| Crystal | Symmetry | System | Method | Remark | Density of states within about 0.4 eV of the Fermi energy [states/eV per atom] |
|---|---|---|---|---|---|
| BaAu8Cu4 | C2/m | - | HSE | - | 0.200 |
| TiSnSSe3 | - | neutral S vacancy (3-fold site) in a sheet, 36-atom cell | r²SCAN | doubtful | 0.193 |
| Ir8Nb | No. 139 | neutral vacancy on the Ir sublattice (next to 11 Ir and 1 Nb), supercell size: 27 atoms | HSEsol | - | 0.704 |
| Ag3InSn2 | No. 63 | - | HSEsol | - | 0.292 |